crystal  case  method  remark  result
NH$_2$- and H-passivated Si(100)-(2×1) with one of each on every dimer and the NH$_2$ groups lined up on a single side of the row  reaction N-H* + RuCp2 → N-Ru(C5H5)* + CpH (RuCp2 = bis(cyclopentadienyl)ruthenium), 1.18 nm² cell, gas at 10 Pa  transition-state theory on ωB97M-V//r²SCAN+rVV10  r2SCAN+rVV10 missed its lab check on sticking probabilities; a higher saddle may lie on the way; an upper limit; with estimated vibrations  common logarithm of the net per-site reaction rate in s⁻¹ at 150 °C, competition from other reactions ignored -23.2; common logarithm of the net per-site reaction rate in s⁻¹ at 250 °C, competition from other reactions ignored -18.6; common logarithm of the net per-site reaction rate in s⁻¹ at 350 °C, competition from other reactions ignored -15.5; common logarithm of the net per-site reaction rate in s⁻¹ at 450 °C, competition from other reactions ignored -13.1
0.50 ML O/W(110) in the (2×1) phase (3-fold hollow sites)  reaction [C4H9S]* + HfCl4 → Cl* + [C4H9S]HfCl3 at a full inhibitor layer of butanethiol (bound by BuSH → C4H9S* + ½ H2; 5.3 per nm²), 1.70 nm² cell, gas at 10 Pa  transition-state theory on optB88-vdW//r²SCAN+rVV10  not checked against measurements; from a constrained structure, not a true saddle; the final products' energy is unknown; with estimated vibrations  common logarithm of the net per-site reaction rate in s⁻¹ at 150 °C, competition from other reactions ignored -42.6; common logarithm of the net per-site reaction rate in s⁻¹ at 250 °C, competition from other reactions ignored -34.5; common logarithm of the net per-site reaction rate in s⁻¹ at 350 °C, competition from other reactions ignored -29.0
amorphous Al$_2$O$_3$ with 7.2 OH/nm²  reaction O-[C3H9Si]* + ZnEt2 → O-ZnEt* + [C3H9Si]Et (ZnEt2 = diethylzinc) at a full inhibitor layer of (dimethylamino)trimethylsilane (bound by SiMe3(NMe2) + H* → SiC3H9* + C2H7N; 2.7 per nm²), less one molecule per cell,, 1.11 nm² cell, gas at 10 Pa  transition-state theory on rev-vdW-DF2//r²SCAN+rVV10  not checked against measurements; one patch of a glass that a learned potential made; the slab has a lower form; with estimated vibrations  common logarithm of the net per-site reaction rate in s⁻¹ at 150 °C, competition from other reactions ignored -18.2; common logarithm of the net per-site reaction rate in s⁻¹ at 250 °C, competition from other reactions ignored -15.0; common logarithm of the net per-site reaction rate in s⁻¹ at 350 °C, competition from other reactions ignored -12.8
amorphous HfO$_2$ with 6.7 OH/nm²  reaction O-[C3H9Si]* + Y(MeCp)3 → O-Y(MeCp)2* + [C3H9Si]MeCp (Y(MeCp)3 = tris(methylcyclopentadienyl)yttrium) at a full inhibitor layer of (dimethylamino)trimethylsilane (bound by SiMe3(NMe2) + H* → SiC3H9* + C2H7N; 2.5 per nm²), 1.19 nm² cell, gas at 10 Pa  transition-state theory on rev-vdW-DF2//r²SCAN+rVV10  not checked against measurements; from a constrained structure, not a true saddle; one patch of a glass that a learned potential made; the final products' energy is unknown; with estimated vibrations  common logarithm of the net per-site reaction rate in s⁻¹ at 150 °C, competition from other reactions ignored -39.5; common logarithm of the net per-site reaction rate in s⁻¹ at 250 °C, competition from other reactions ignored -32.6; common logarithm of the net per-site reaction rate in s⁻¹ at 350 °C, competition from other reactions ignored -27.9
bare copper(111)  reaction C4H10O3P* → C4H9* + HO3P* at a full inhibitor layer of butylphosphonic acid (bound by BuPO3H2 → PC4H10O3* + ½ H2; 5.4 per nm²), 1.48 nm² cell  transition-state theory on rev-vdW-DF2//r²SCAN+rVV10  r2SCAN+rVV10 missed its lab check on layers' densities and losses; a higher saddle may lie on the way; a surface atom is also pulled from its site; faster ways of decomposing weren't searched; other bonds change too; the product can fall back, so it assumes a further step that takes 1 s; the products may lie far above their lowest places; with estimated vibrations  common logarithm of the net per-site reaction rate in s⁻¹ at 150 °C, competition from other reactions ignored -29.6; common logarithm of the net per-site reaction rate in s⁻¹ at 250 °C, competition from other reactions ignored -24.0
hydroxylated monoclinic ZrO2(-111), with 4.5 bridging OH per nm², carrying the product of O-H* + Mo(MeCp)(CO)2(NO) → O-Mo(CO)2(NO)* + MeCpH  reaction Mo(CO)2(NO)* + H2 → Mo(CO)(NO)(H2)* + CO (with further changes of bonds, with the co-reactant's H-H bond parted), 1.33 nm² cell, gas at 10 Pa  transition-state theory on rev-vdW-DF2//r²SCAN+rVV10  not checked against measurements; other bonds change too; the reference surface relaxed to a lower form  common logarithm of the net per-site reaction rate in s⁻¹ at 150 °C, competition from other reactions ignored -9.1; common logarithm of the net per-site reaction rate in s⁻¹ at 250 °C, competition from other reactions ignored -6.8; common logarithm of the net per-site reaction rate in s⁻¹ at 350 °C, competition from other reactions ignored -5.2; common logarithm of the net per-site reaction rate in s⁻¹ at 450 °C, competition from other reactions ignored -4.1
bare molybdenum(110)  reaction Al(iBu)3 → C12H26Al* + H* (by C-H scission; Al(iBu)3 = triisobutylaluminium) at a full inhibitor layer of aniline (bound by aniline → C6H6N* + ½ H2; 2.6 per nm²), 1.54 nm² cell, gas at 10 Pa  transition-state theory on r²SCAN+rVV10  not checked against measurements; from a constrained structure, not a true saddle; the final products' energy is unknown; with estimated vibrations  common logarithm of the net per-site reaction rate in s⁻¹ at 150 °C, competition from other reactions ignored -25.7; common logarithm of the net per-site reaction rate in s⁻¹ at 250 °C, competition from other reactions ignored -21.5; common logarithm of the net per-site reaction rate in s⁻¹ at 350 °C, competition from other reactions ignored -18.6
a-MoO$_3$ surface (4.1 OH nm⁻²) representing the native oxide of molybdenum  reaction O-H* + Mo(C6H6)2 → O-Mo(C6H6)(C6H6·H)*, 1.46 nm² cell, gas at 10 Pa  transition-state theory on rev-vdW-DF2//r²SCAN+rVV10  this method missed its lab check on sticking probabilities; a higher saddle may lie on the way; a lower path may exist; a structure isn't fully relaxed; an unconfirmed saddle; an upper limit; one patch of a glass that a learned potential made; the product can fall back, so it assumes a further step that takes 1 s; with estimated vibrations  common logarithm of the net per-site reaction rate in s⁻¹ at 150 °C, competition from other reactions ignored -3.4; common logarithm of the net per-site reaction rate in s⁻¹ at 250 °C, competition from other reactions ignored -2.6; common logarithm of the net per-site reaction rate in s⁻¹ at 350 °C, competition from other reactions ignored -2.0; common logarithm of the net per-site reaction rate in s⁻¹ at 450 °C, competition from other reactions ignored -2.2